First-principles data

1T-lithium titanium disulfide (P-3m1) / DFT-r2SCAN / average Bader volume per Li atom 3.5 Å3 / average Bader volume per Ti atom 9.4 Å3 / average Bader volume per S atom 25.8 Å3
PdPtZn (I4mm) / DFT-r2SCAN / average Bader volume per Pd atom 15.4 Å3 / average Bader volume per Pt atom 17.5 Å3 / average Bader volume per Zn atom 10.2 Å3
Pd2Ge3 (Pnma) / DFT-r2SCAN / average Bader volume per Pd atom 17.7 Å3 / average Bader volume per Ge atom 16.9 Å3
BaLa5Te6 (C2/m) / r²SCAN+rVV10 / average Bader volume per Ba atom 27.4 Å3 / average Bader volume per La atom 25.2 Å3 / average Bader volume per Te atom 44.3 Å3
CaIn2Si2O8 (P21/c) / DFT-r2SCAN / average Bader volume per Ca atom 12.1 Å3 / average Bader volume per In atom 13.8 Å3 / average Bader volume per Si atom 2.9 Å3 / average Bader volume per O atom 17.5 Å3
SrRu4Sn6 (I-42m) / DFT-r2SCAN / average Bader volume per Sr atom 18.6 Å3 / average Bader volume per Ru atom 19.9 Å3 / average Bader volume per Sn atom 23.2 Å3
Zn4P6ON12 (I-43m) / DFT-r2SCAN / average Bader volume per Zn atom 11.7 Å3 / average Bader volume per P atom 3.3 Å3 / average Bader volume per O atom 16.7 Å3 / average Bader volume per N atom 14.6 Å3
Ca2ZnMnO5 (Cmc21) / r²SCAN+U / average Bader volume per Ca atom 11.4 Å3 / average Bader volume per Zn atom 9.9 Å3 / average Bader volume per Mn atom 7.2 Å3 / average Bader volume per O atom 12.9 Å3
Sr5Mg3 (P4/mmm) / DFT-r2SCAN / average Bader volume per Sr atom 31.7 Å3 / average Bader volume per Mg atom 58.7 Å3
Ca11Mn2N10 (Cm) / DFT-r2SCAN / average Bader volume per Ca atom 14.1 Å3 / average Bader volume per Mn atom 17.2 Å3 / average Bader volume per N atom 21.5 Å3
Li3CuFe2O6 (C2/m) / r²SCAN+U / average Bader volume per Li atom 3.0 Å3 / average Bader volume per Cu atom 7.7 Å3 / average Bader volume per Fe atom 7.3 Å3 / average Bader volume per O atom 12.7 Å3
Y2ZnSi2 (C2/m) / DFT-r2SCAN / average Bader volume per Y atom 16.5 Å3 / average Bader volume per Zn atom 19.3 Å3 / average Bader volume per Si atom 25.0 Å3